DFT results

## NbMnN (space group I-4m2)
r²SCAN results
mean density of states in a window of roughly ±0.2 eV centred on E_F: 0.417 states/eV per atom
spin polarisation of the electronic states near the Fermi level: -37.40 %
highest spin moment of any atom: 3.412 μB

## CaCu5-type Co₅Y
r²SCAN results
mean density of states in a window of roughly ±0.2 eV centred on E_F: 1.165 states/eV per atom
spin polarisation of the electronic states near the Fermi level: -78.01 %
highest spin moment of any atom: 1.752 μB
lab value: ordered moment 1.77 μB (CaCu5 type, for Co, 2c site, neutron diffraction)